| crystal | symmetry | case | method | remark | result |
|---|---|---|---|---|---|
| HfO2 (hafnium(IV) oxide) | Pca21, no. 29 | pair made of a substitutional Al impurity at the Hf site and H at an interstitial site (Al_Hf–H_i), charge 0, C1 symmetry, local vibrational mode: the highest of 2, mainly a stretch of O-H | RPBE at r²SCAN's lattice | rough, as the stretch pulls hard on its neighbours | harmonic vibrational wavenumber 3304 cm⁻¹ |
| Ru(0001), with a quarter layer of O in hcp hollows (2×2) | - | band of the skeletal bend at N bonded to two C and two Ru (mixed with the rock of CH3 bonded to N; symmetric Ru-N stretch of N bonded to two C and two Ru; the highest in wavenumber of 3 such; one mode per cell) at the reacting site after the step Ti(NMe2)4 → Ti(NMe2)3* + NMe2*, 1.0 nm² cell | r²SCAN+rVV10 | such values missed their lab check in r2SCAN+rVV10; the product may have lower forms | ω_harm 526 cm⁻¹; ω_harm (D in place of H) 450 cm⁻¹ |
| 3C-carborundum | - | pair made of a substitutional B impurity at the Si site and a substitutional B impurity at the Si site (B_Si–B_Si), 3C polytype, charge 0, Cs symmetry, local vibrational mode: the 4th highest of 4, mostly of atoms other than the defect's B and B, in a phonon gap | r2SCAN meta-GGA | its lab check passed, but had no case like this | harmonic vibrational wavenumber 685 cm⁻¹; harmonic frequency with both ¹¹B atoms of the defect replaced by ¹⁰B 688 cm⁻¹ |
| amorphous SiO2 with a surface OH density of 4.1 nm⁻² | - | band of the scissor of CH2 bonded to C and O (mixed with the antisymmetric deformation of CH3 bonded to C; one mode per cell) at the reacting site after the step O-H* + SiMe3(OEt) → O-SiMe2(OEt)* + CH4, slab model with a cell area of 1.5 nm² | r²SCAN+rVV10 | such values missed their lab check in r2SCAN+rVV10; one small patch, and a learned potential made the glass; the product may have lower forms | ω_harm 1502 cm⁻¹; ω_harm (D in place of H) 1108 cm⁻¹ |
| β-Si3N4(0001) with NH2 and NH coverages of 6.0 and 6.0 nm⁻² | - | band of the bend of CH bonded to two C (mixed with the skeletal bend at C bonded to two C and Si; the 8th highest in wavenumber of 9 such; one mode per cell) at the reacting site after the step N-H* + SiPh(OMe)3 → N-SiPh(OMe)2* + MeOH, slab model with a cell area of 1.5 nm² | r²SCAN+rVV10 | such values missed their lab check in r2SCAN+rVV10; the product may have lower forms | ω_harm 753 cm⁻¹ |
| clean Si(001)-2×1 | - | band of the antisymmetric Ge-H stretch of GeH2 bonded to two Ge (mixed with the Ge-H stretch of GeH2 bonded to Ge; one mode per cell) at the reacting site after the step Ge2H6(g) → Ge2H5* + H* (at the two atoms of one dimer (bare Ge and bare Ge)), 2.4 nm² cell | r²SCAN+rVV10 | the product may have lower forms | ω_harm 2131 cm⁻¹; fundamental frequency in the Morse oscillator model 2053 cm⁻¹; ω_harm (D in place of H) 1519 cm⁻¹ |
| adsorbate-free Mo(110) | - | band of the C-H stretch of CH3 bonded to N (the lower in wavenumber of 2 such; 2 modes per cell) at the reacting site before the step NMe2* → MeN=CH2* + H* (earlier: NMe2 is adsorbed alone), slab model with a cell area of 1.1 nm² | r²SCAN+rVV10 | such values missed their lab check in r2SCAN+rVV10 | harmonic freq. (intensity-weighted avg.) 2866 cm⁻¹; fundamental frequency in the Morse oscillator model 2713 cm⁻¹; ω_harm (D in place of H) 2073 cm⁻¹ |
| wurtzite AlN | P63mc | C on Al's site, charge +2, Cs symmetry, local vibrational mode: the 3rd highest of 3, mostly of atoms other than the defect's C | r2SCAN meta-GGA | may lie within the host's longitudinal optical band | harmonic vibrational wavenumber 929 cm⁻¹ |